Simulation summary

[r²SCAN] tetragonal Mo₂Ag₂Cu (#107), +2.4% uniaxial strain along [001], other dimensions held: average nearest-neighbour interatomic distance = 2.665 Å, shortest bond length from Cu to its first coordination sphere = 2.665 Å, longest Cu bond length in the first coordination shell = 2.787 Å
[HSE06] tetragonal Li₂RaGeSe₄ (#121), +1.6% biaxial strain in the (001) plane, other dimensions held: average nearest-neighbour interatomic distance = 2.587 Å, shortest bond length from Ra to its first coordination sphere = 3.424 Å, longest Ra bond length in the first coordination shell = 3.520 Å
[HSE06] double perovskite tricalcium tungstate, +2.4% biaxial strain in the (100) plane, other dimensions held: average nearest-neighbour interatomic distance = 2.053 Å, shortest bond length from Ca to its first coordination sphere = 2.323 Å, longest Ca bond length in the first coordination shell = 2.806 Å
[HSE06] tetragonal perovskite potassium niobate, -4.5% uniaxial strain along [001], other dimensions held (remark: doubtful: two programs disagree under PBEsol): average nearest-neighbour interatomic distance = 2.141 Å, shortest bond length from O to its first coordination sphere = 1.976 Å
[r²SCAN] cubic nickel disulfide (#205), on the lattice of AgS2: average nearest-neighbour interatomic distance = 2.284 Å, average Ni-site bond length (6 nearest neighbors) = 2.632 Å
[r²SCAN] rutile tungsten dioxide, +1% biaxial strain in the (100) plane, other dimensions held: average nearest-neighbour interatomic distance = 1.978 Å, shortest bond length from W to its first coordination sphere = 1.978 Å, longest W bond length in the first coordination shell = 2.056 Å
[PBEsol] orthorhombic MnBi₂ (#58), on the lattice of MnSb2: average nearest-neighbour interatomic distance = 2.562 Å, average Bi-site bond length (3 nearest neighbors) = 2.571 Å
[r²SCAN] tetragonal TaNi (#129), +1.5% biaxial strain in the (001) plane, other dimensions held: average nearest-neighbour interatomic distance = 2.595 Å, shortest bond length from Ni to its first coordination sphere = 2.595 Å, longest Ni bond length in the first coordination shell = 2.645 Å
[r²SCAN] rhombohedral Y₆MoO₁₂ (#148), +1.5% shear strain between [11-20] and [1-100]: average nearest-neighbour interatomic distance = 2.092 Å, shortest bond length from O to its first coordination sphere = 1.930 Å, longest O bond length in the first coordination shell = 2.289 Å
[r²SCAN] rocksalt hafnium nitride, +2.4% uniaxial strain along [111], other dimensions held: average nearest-neighbour interatomic distance = 2.281 Å, shortest bond length from Hf to its first coordination sphere = 2.281 Å, longest Hf bond length in the first coordination shell = 2.281 Å
[HSE06] SrCa4CdS6 (C2/m), on the lattice of SrCa4CdSe6: average nearest-neighbour interatomic distance = 2.901 Å, average S-site bond length (6 nearest neighbors) = 2.982 Å
[r²SCAN] tetragonal ScGa₅N₆ (#115), on the lattice of ScAl5N6: average nearest-neighbour interatomic distance = 1.919 Å, average Ga-site bond length (4 nearest neighbors) = 1.910 Å